{"formula": "Ra2Ca2Bi2O", "sg": "I4/mmm", "xc": "r2SCAN with spin-orbit coupling", "E_inv (r2SCAN, negative for inverted bands) [eV]": 0.16}